Q: What does HSE06 give for orthorhombic Pb3O4 (trilead tetraoxide) (Pbam) (+1.5% uniaxial strain along [010])?
A: The calculated smallest direct gap is 2.608 eV.

Task: estimate the PBEsol result for orthorhombic PbZn3Se3Te (Pmm2).
Answer: calculated smallest direct gap 1.012 eV

Task: estimate the r2SCAN result for rhombohedral SrRuCdH6 (R3m).
Answer: calculated smallest direct gap 2.727 eV

Q: What does HSE06 give for In2AuAlSb2P2 (P1)?
A: The calculated smallest direct gap is 1.175 eV and the hole mass (harmonic mean over directions) is 0.442 m_e.

Task: estimate the PBEsol result for Cd3ZnS2Te2 (P3m1) (at 3 GPa) (remark: doubtful: the gap is so narrow that the bands may be crossed or inverted).
Answer: calculated smallest direct gap 0.095 eV

Task: estimate the HSE03 result for rhombohedral LaZnPO (R-3m) (-4.5% uniaxial strain along [11-20], other dimensions held).
Answer: calculated smallest direct gap 1.856 eV, energy relative to the unstrained cell 22.78 meV/atom and uniaxial stress, positive in tension -9.069 GPa
When unstrained LaZnPO (P4/nmm) is measured, the band gap is 1.5 eV (approximate).

Task: estimate the MGGAC result for monoclinic Ca2LaBiO6 (C2/m) (on the lattice of Ca2LaNbO6).
Answer: calculated smallest direct gap 3.150 eV

Task: estimate the HSE06 result for orthorhombic Sc2InN3 (Immm) (at 15 GPa).
Answer: calculated smallest direct gap 2.904 eV